Calculated properties

- clean W(110) vs. amorphous SiO2 with 4.1 OH/nm², initial uptake of (cyclopentadienyl)tris(dimethylamido)hafnium after the inhibitor trichloro(propyl)silane (100 Pa; a layer with a one-molecule gap in each cell wherever it stays), precursor pressure of 10 Pa: transition-state theory on r²SCAN+rVV10 (no better than guessing on published processes) (remark: this method missed its lab check on sticking probabilities; first steps on ideal surfaces, not a film's selectivity; one patch of a glass that a learned potential made; the slab has a lower form; this approach missed its lab check on selectivity; uptake on W(110) is rough) log10 of the uptake rate ratio of W(110) to SiO2 at 150 °C 0.0, log10 of the uptake rate ratio of W(110) to SiO2 at 250 °C 0.0